crystal, symmetry, system, functional, result
AgCu8 intermetallic, I4/mmm, -, EAM (force field), ΔE relative to P-31m -14.06 meV per atom
Mg2CoAl, P63/mmc, -, MS-PBEl, calculated band gap 0.00 eV
C4H6N2S2Sn, Pmmn, at 2 GPa, rVV10, calculated band gap 3.46 eV
LaY2Co4Ga2 intermetallic, C2/m, +0.75% uniaxial strain along [001], r²SCAN, largest La–ligand distance in the first coordination shell 2.676 Å